Computed values

| Crystal | Symmetry | Method | Remark | Total magnetic moment per atom [Bohr magnetons per atom] |
|---|---|---|---|---|
| Ag1 Ge1 Na1 | No. 62 | r2SCAN meta-GGA | - | 0.00 |
| Sr16ErSc15O40 | Cm | r2SCAN meta-GGA | 4f moments left out | 0.00 |
| Pd6 Si4 Tm1 | No. 187 | r2SCAN meta-GGA | 4f moments left out | 0.00 |
| Au2 In2 Na1 Sr1 | No. 31 | r2SCAN meta-GGA | - | 0.00 |
| Co2VSi | Fm-3m | r2SCAN meta-GGA | - | 0.75 |
| F32 Hg7 Pb1 Rb16 | No. 123 | r2SCAN0 | - | 0.00 |
| Ag17In9 | Cm | r2SCAN meta-GGA | - | 0.00 |
| As1 Pd1 Tb1 | No. 62 | r2SCANh | 4f moments left out | 0.00 |
| Na1 O8 U3 | No. 189 | r2SCAN meta-GGA | - | 0.00 |
| monoclinic UFeGe | - | r2SCAN meta-GGA | the magnetic order is undecided | 0.00 |
| Ca3 Ga1 Zn2 | No. 15 | r2SCAN meta-GGA | - | 0.00 |
| Rb2C2O4 | Pbam | r2SCAN meta-GGA | - | 0.00 |
| NaCuIn4 | Cmcm | r2SCAN meta-GGA | - | 0.00 |
| In1 Mo3 Se3 | No. 176 | r2SCANh | - | 0.00 |
| Cd3 In3 Y2 | No. 47 | DFT (PBEsol) | - | 0.00 |
| Ba2Au3Zn | Pmm2 | r2SCAN meta-GGA | - | 0.00 |
| Ge24 Ni1 Sc4 V23 | No. 5 | DFT (PBEsol) | - | 0.00 |
| cadmium telluride | - | HSE06 hybrid DFT | - | 0.00 |
| Mn6AlGe | P4/mmm | r2SCAN+rVV10 | - | 0.38 |
| CaCO3 | P-1 | r2SCAN meta-GGA | - | 0.00 |
| Fe8 Mn1 | No. 139 | r2SCAN meta-GGA | - | 1.88 |
| Ag1 Ga1 O1 S1 | No. 14 | r2SCAN meta-GGA | - | 0.00 |
| ErCoGa | Pnma | r2SCAN+rVV10 | 4f moments left out | 0.00 |
| CrIr3 | P63/mmc | r2SCAN meta-GGA | - | 0.25 |
| In5 Li1 S8 | No. 216 | r2SCAN meta-GGA | - | 0.00 |
| As2 S1 Te2 | No. 166 | DFT-LDA | - | 0.00 |
| Cr7 Ho8 O32 Te1 | No. 23 | r2SCAN+U | 4f moments left out | 0.17 |
| MgPd5Ag2 | I4/mmm | r2SCAN meta-GGA | - | 0.00 |
| Pb7ZrSn8Te16 | C2/m | r2SCAN+rVV10 | the magnetic order is undecided | 0.00 |
| Mg7CdAl8O8N8 | P1 | HSE06 hybrid DFT | - | 0.00 |
| pyrochlore Lu2Pt2O7 | - | HSE06 hybrid DFT | - | 0.00 |
| mu-Mo6Fe7 | - | r2SCAN meta-GGA | - | 0.00 |